DFT-HSE06 predicts that Cu3POSe3 in Cm has a calculated band gap of 1.39 eV. DFT-HSE06 gives Cr2TiO8 in P-3m1 a calculated band gap of 2.78 eV. r2SCAN+rVV10 predicts that La2Te2O7 in Fd-3m has a calculated band gap of 1.75 eV. DFT-r2SCAN gives Ba3Mg2Sn3 in Cmcm a calculated band gap of 0.00 eV. DFT-HSE06 predicts that BaCa4Te5 in R-3m has a calculated band gap of 1.91 eV. DFT-r2SCAN gives LaYGe2O7 in Imma a calculated band gap of 3.49 eV. DFT-r2SCAN gives Li2Co3Al4 in I4/mmm a calculated band gap of 0.00 eV. DFT-HSE06 gives Sr3CdB8S16 in P2 a calculated band gap of 2.80 eV. r2SCAN+rVV10 gives K3BaSrBi3S8 in R-3m a calculated band gap of 2.02 eV. DFT-HSE06 predicts that LiBe2InSe4 in I-4 has a calculated band gap of 2.75 eV. DFT-r2SCAN predicts that TaPdAg in P4/nmm has a calculated band gap of 0.00 eV. PBE0 predicts that Al16P8I13Br11 in P1 has a calculated band gap of 3.79 eV. DFT-r2SCAN predicts that Mg2HfIr2 in I4/mmm has a calculated band gap of 0.00 eV. DFT-PBEsol predicts that Ti13Si4B22 in Pmmm has a calculated band gap of 0.00 eV. DFT-HSE06 predicts that CuCd2AlTe4 in I-4 has a calculated band gap of 1.79 eV. r2SCAN+rVV10 predicts that Zn15Ge in P-6m2 has a calculated band gap of 0.00 eV. DFT-HSE06 predicts that Li5InTe3 in Cmcm has a calculated band gap of 0.58 eV. DFT-HSE06 gives Tl2BaLa2O7 in P42/mnm a calculated band gap of 1.48 eV. r2SCANh gives Cs4Cd6OS7 in P1 a calculated band gap of 2.97 eV. r2SCANh predicts that MnRu15ZnGe15 in R3 has a calculated band gap of 0.00 eV. DFT-HSE06 gives Ag3Hg2Al3Te8 in P-4 a calculated band gap of 1.37 eV. DFT-HSE06 gives CaB6O10 in P213 a calculated band gap of 7.32 eV. DFT-r2SCAN gives WCr in Pm-3m a calculated band gap of 0.00 eV. DFT-HSE06 gives silicon carbide (SiC) in Pnnm a calculated band gap of 3.24 eV. As measured, SiC (hexagonal, P63mc) has a band gap of 2.86 eV (single crystal).